DFT results

InGaAl4Bi4P2 (Cm)
functional: DFT-PBEsol
reflectivity R(λ = 589 nm): 42.65 %
RI at 589 nm: 4.163
extinction coefficient k at 589 nm: 1.543
RI at 193 nm: 0.867
extinction coefficient k at 193 nm: 2.154

PtNO2F6 (Cmmm), under 4 GPa pressure
functional: rev-vdW-DF2
reflectivity R(λ = 589 nm): 16.45 %
RI at 589 nm: 2.141
extinction coefficient k at 589 nm: 0.620
RI at 193 nm: 2.550
extinction coefficient k at 193 nm: 0.899

scrutinyite-type tin dioxide, ε_[001] = +2.4%, uniaxial
functional: HSE06+BSE
reflectivity R(λ = 589 nm): 12.78 %
RI at 589 nm: 2.113
measured: unstrained SnO2 (rutile, P42/mnm): refractive index = 2.006

Hf3SnSe8 (R-3m)
functional: BEEF-vdW
reflectivity R(λ = 589 nm): 34.88 %
RI at 589 nm: 2.968
extinction coefficient k at 589 nm: 1.577
RI at 193 nm: 1.917
extinction coefficient k at 193 nm: 2.236

La2Pt4InSn3 (P-4m2)
functional: DFT-r2SCAN
reflectivity R(λ = 589 nm): 48.71 %
RI at 589 nm: 2.618
extinction coefficient k at 589 nm: 2.707
RI at 193 nm: 1.551
extinction coefficient k at 193 nm: 1.933

CdHfF6 (P4/mmm)
functional: DFT-r2SCAN
remark: doubtful: the smearing may have much effect on the result
reflectivity R(λ = 589 nm): 3.066 %
RI at 589 nm: 1.425
extinction coefficient k at 589 nm: 0.000

Cu3Sn (P63/mmc), -2.4% equibiaxial strain in (11-20)
functional: DFT-PBEsol
reflectivity R(λ = 589 nm): 63.40 %
RI at 589 nm: 2.777
extinction coefficient k at 589 nm: 4.010
RI at 193 nm: 1.168
extinction coefficient k at 193 nm: 2.138

Sc3SiN2 (P63/mmc), under 6 GPa pressure
functional: DFT-r2SCAN
reflectivity R(λ = 589 nm): 49.00 %
RI at 589 nm: 2.441
extinction coefficient k at 589 nm: 2.703
RI at 193 nm: 2.071
extinction coefficient k at 193 nm: 1.793

Cu2SiSe3 (Cm), Cm order with 56% unlike pairs
functional: DFT-PBEsol
remark: doubtful: it relaxed to a cell whose proportions differ from the given one's by over 8%
reflectivity R(λ = 589 nm): 33.11 %
RI at 589 nm: 3.431
extinction coefficient k at 589 nm: 0.941
RI at 193 nm: 2.225
extinction coefficient k at 193 nm: 2.004

W3Pb (Pm-3n), +1.5% equibiaxial strain in (111)
functional: mBEEF
reflectivity R(λ = 589 nm): 55.94 %
RI at 589 nm: 4.628
extinction coefficient k at 589 nm: 3.215
RI at 193 nm: 1.825
extinction coefficient k at 193 nm: 2.446

SrNbF6 (Fm-3m)
functional: DFT-PBEsol
reflectivity R(λ = 589 nm): 3.029 %
RI at 589 nm: 1.421
extinction coefficient k at 589 nm: 0.003
extinction coefficient k at 193 nm: 0.043

AlB5N5As (P-6m2)
functional: rev-vdW-DF2
reflectivity R(λ = 589 nm): 18.49 %
RI at 589 nm: 2.446
extinction coefficient k at 589 nm: 0.358
RI at 193 nm: 1.866
extinction coefficient k at 193 nm: 0.647

Nb6Cr2Sn (Imm2), -3% equibiaxial strain in (001)
functional: DFT-PBEsol
reflectivity R(λ = 589 nm): 62.73 %
RI at 589 nm: 3.368
extinction coefficient k at 589 nm: 4.131
RI at 193 nm: 1.136
extinction coefficient k at 193 nm: 2.731

YScCu2Te4 (P2/m)
functional: DFT-PBEsol
reflectivity R(λ = 589 nm): 38.77 %
RI at 589 nm: 3.329
extinction coefficient k at 589 nm: 1.734
RI at 193 nm: 1.630
extinction coefficient k at 193 nm: 2.077

MgPtGa (P-6m2)
functional: DFT-r2SCAN
reflectivity R(λ = 589 nm): 54.10 %
RI at 589 nm: 3.314
extinction coefficient k at 589 nm: 3.204
extinction coefficient k at 193 nm: 1.768

HfTiP (P-62m), ε_[11-20] = +1%, uniaxial
functional: DFT-r2SCAN
reflectivity R(λ = 589 nm): 61.64 %
RI at 589 nm: 3.039
RI at 193 nm: 2.316
extinction coefficient k at 193 nm: 2.027

AgCu2AsSe4 (P-42m)
functional: DFT-PBEsol
reflectivity R(λ = 589 nm): 50.94 %
RI at 589 nm: 2.999
extinction coefficient k at 589 nm: 2.909
RI at 193 nm: 1.675
extinction coefficient k at 193 nm: 2.164

Hf3Ru (Pm-3n)
functional: DFT-PBEsol
reflectivity R(λ = 589 nm): 65.58 %
RI at 589 nm: 4.107
extinction coefficient k at 589 nm: 4.652
RI at 193 nm: 1.829
extinction coefficient k at 193 nm: 2.165

HfTa4W5 (P4/mmm)
functional: DFT-r2SCAN
reflectivity R(λ = 589 nm): 47.85 %
RI at 193 nm: 1.689

PdPtCu2O4 (P2/m)
functional: DFT-r2SCAN
reflectivity R(λ = 589 nm): 66.53 %
RI at 193 nm: 1.052
extinction coefficient k at 193 nm: 1.183

Cu2HgSnSSe3 (Amm2)
functional: DFT-r2SCAN
reflectivity R(λ = 589 nm): 27.94 %
RI at 589 nm: 2.903
extinction coefficient k at 589 nm: 0.938
RI at 193 nm: 2.126
extinction coefficient k at 193 nm: 1.816

TaRu (P4/mmm)
functional: DFT-PBEsol
reflectivity R(λ = 589 nm): 50.30 %
RI at 589 nm: 3.924
extinction coefficient k at 589 nm: 2.708
RI at 193 nm: 1.253

Au2Cu (Cmmm)
functional: DFT-PBEsol
reflectivity R(λ = 589 nm): 63.60 %
RI at 589 nm: 1.431
extinction coefficient k at 589 nm: 3.132
RI at 193 nm: 1.508
extinction coefficient k at 193 nm: 1.532

NbNi2Si (Fm-3m)
functional: DFT-r2SCAN
remark: doubtful: two programs disagree under PBEsol
reflectivity R(λ = 589 nm): 41.75 %
RI at 589 nm: 3.739
extinction coefficient k at 589 nm: 1.794
extinction coefficient k at 193 nm: 2.105

NbAg3 (P4/nmm), ε_[001] = -0.5%, uniaxial
functional: r2SCAN-L
reflectivity R(λ = 589 nm): 68.27 %
RI at 589 nm: 2.067
extinction coefficient k at 589 nm: 4.080
RI at 193 nm: 0.936
extinction coefficient k at 193 nm: 1.700

Pd4CuAgSn2 (P4/nmm)
functional: DFT-r2SCAN
remark: doubtful: two programs disagree under PBEsol
reflectivity R(λ = 589 nm): 58.44 %
RI at 589 nm: 1.191

InAl3N2As2 (Cmm2)
functional: BEEF-vdW
reflectivity R(λ = 589 nm): 19.53 %
RI at 589 nm: 2.349
extinction coefficient k at 589 nm: 0.679
RI at 193 nm: 1.729
extinction coefficient k at 193 nm: 2.142

BaLuCuAlO5 (P4mm)
functional: DFT-PBEsol
reflectivity R(λ = 589 nm): 8.984 %
RI at 589 nm: 1.837
extinction coefficient k at 589 nm: 0.157
RI at 193 nm: 2.437
extinction coefficient k at 193 nm: 0.655

Sc2Au (I4/mmm)
functional: DFT (LDA)
reflectivity R(λ = 589 nm): 53.39 %
RI at 589 nm: 1.941
extinction coefficient k at 589 nm: 2.830
RI at 193 nm: 1.230
extinction coefficient k at 193 nm: 2.474

La3Cu4Al4 (I-43m)
functional: DFT-r2SCAN
reflectivity R(λ = 589 nm): 59.36 %
RI at 589 nm: 3.412
extinction coefficient k at 589 nm: 3.757
RI at 193 nm: 0.927
extinction coefficient k at 193 nm: 1.954

AlIn5N5As (P-6m2)
functional: r2SCAN+D3(BJ)
reflectivity R(λ = 589 nm): 33.88 %
RI at 589 nm: 3.557
extinction coefficient k at 589 nm: 0.868
RI at 193 nm: 1.864
extinction coefficient k at 193 nm: 1.798

AuAg2Te2 (C2/m), (010) biaxial strain, ε∥ = +2.4%, ε⊥ = 0
functional: mBEEF
reflectivity R(λ = 589 nm): 48.06 %
RI at 589 nm: 3.032
extinction coefficient k at 589 nm: 2.663
RI at 193 nm: 1.260
extinction coefficient k at 193 nm: 1.706